Calculated properties

With DFT-LDA, we obtain for Ga2BAl3N6 in P31m (-2% biaxial strain in the (0001) plane) an electron effective mass of 0.33 mₑ.
Calculations on TaBiC2 in R3m with PBE+D3(BJ) yield an electron effective mass of 0.55 mₑ.
Calculations on In3Ga2AlP6 in C2 with DFT-LDA yield an electron effective mass of 0.10 mₑ.
Calculations on SnMgN2 in R-3m with DFT (PBEsol) yield an electron effective mass of 0.17 mₑ.
With DFT (PBE), we obtain for Sn4S7Se in R3m (-2% uniaxial strain along [0001]) an electron effective mass of 0.42 mₑ.
Calculations on GeSi2N4 in Pm (biaxial ε_∥ = +1.5%, (100) plane) with DFT (PBE) yield an electron effective mass of 0.39 mₑ.
Calculations on Sn3HfO8 in P-42m (under an applied pressure of 4 GPa) with revPBE yield an electron effective mass of 0.23 mₑ.
With DFT (PBE), we obtain for ZrCuAgS3 in Cmcm an electron effective mass of 0.41 mₑ.
Calculations on GaBi2ScO6 in R-3 (biaxial ε_∥ = -3%, (0001) plane) with DFT-LDA yield an electron effective mass of 0.41 mₑ.
With BLYP, we obtain for tetragonal perovskite ZrSrO3 (-0.8% axial strain in the [001] direction) an electron effective mass of 0.69 mₑ.
With DFT (PBEsol), we obtain for Ti2SnMnO6 in R3 (remark: doubtful) an electron effective mass of 2.41 mₑ.
With r2SCAN+D3(BJ), we obtain for rhombohedral CsGeBr3 ([0001]–[11-20] shear strain: +0.75%) an electron effective mass of 0.14 mₑ.
Calculations on Pb2SnTiO6 in Imm2 with PBEsol+U (remark: doubtful) yield an electron effective mass of 0.42 mₑ.
With DFT-LDA, we obtain for CdZrO2Br2 in P4mm (at 2 GPa) an electron effective mass of 0.35 mₑ.
With DFT (PBE), we obtain for ordered Cd0.125Zn0.875Te in R3m (biaxial ε_∥ = +2%, (0001) plane) an electron effective mass of 0.07 mₑ.
With PBEsol+D3, we obtain for ordered Ga0.5Al0.5N in P3m1 an electron effective mass of 0.23 mₑ.
Calculations on ordered Ge0.5Si0.5O2 in Fmmm (under an applied pressure of 4 GPa) with DFT (PBEsol) yield an electron effective mass of 0.55 mₑ.
With r2SCAN meta-GGA, we obtain for HfY2SiO7 in Cm an electron effective mass of 0.49 mₑ.
Calculations on MoWSeSTe2 in P3m1 with GLLB-SC (remark: doubtful) yield an electron effective mass of 0.86 mₑ.
With DFT (PBEsol), we obtain for Sn3Ge3Si6N16 in P1 (-2.25% biaxial strain in the (010) plane, other dimensions held) an electron effective mass of 0.36 mₑ.
Calculations on ScBN2 in R3m with mBJ yield an electron effective mass of 1.47 mₑ.
Calculations on Zn2Mg2STe3 in Pm (under biaxial strain of +1.6% in the (001) plane, other dimensions fixed) with DFT (PBEsol) yield an electron effective mass of 0.11 mₑ.
Calculations on Sn2CdMgO6 in R3 (biaxial ε_∥ = +1%, (0001) plane) with PBEsol+D3 yield an electron effective mass of 0.21 mₑ.
With GLLB-SC, we obtain for wurtzite ZnSe in P63mc (biaxial ε_∥ = -3%, (0001) plane) an electron effective mass of 0.12 mₑ. Experimentally, unstrained ZnSe (F-43m) has an electron mass of 0.16 m_e (298 K, density-of-states).
Calculations on Ga5ScN6 in R3 (on the lattice of Ga5AlN6) with DFT (PBEsol) yield an electron effective mass of 0.23 mₑ.
With PBE+D3(BJ), we obtain for ZrHf2S6 in R-3 (biaxial ε_∥ = +1.5%, (0001) plane) an electron effective mass of 0.66 mₑ.
With DFT (PBEsol), we obtain for NbTaLi2O6 in R-3 (uniaxial ε_[11-20] = +1%, ε_⊥ = 0) (remark: doubtful) an electron effective mass of 0.60 mₑ.
Calculations on Hf2SrBaO6 in Fm-3m with revPBE yield an electron effective mass of 0.47 mₑ.
Calculations on Mg5S4Te in I-4m2 with DFT (PBEsol) yield an electron effective mass of 0.26 mₑ.
With DFT (PBEsol), we obtain for SrBaNF in R3m an electron effective mass of 0.64 mₑ.
Calculations on α-quartz GeO2 (biaxial ε_∥ = +1.5%, (11-20) plane) with GLLB-SC yield an electron effective mass of 0.48 mₑ.
With DFT-LDA, we obtain for demicheleite-(I) (BiSI) an electron effective mass of 0.30 mₑ.